DFT results

Formula & System & Method & Remark & Decrease in the lattice contribution to the thermal conductivity at 300 K [%] & Extra thermal resistivity at T = 300 K [m K/kW] \\
\hline
4H-SiC & substitutional Fe impurity at the C site (Fe_C), 4H, Fe_C(k), q = 0, relaxed to an off-site Fe_i–V_C-like geometry, n_def = 1×10²⁰ cm⁻³, orientational average & HSE06 (partly with r2SCAN force constants) + T-matrix and Boltzmann transport & the same calculation in r2SCAN missed its lab check; from a small supercell, whose images affect the defect strongly & 65 & 4.0 \\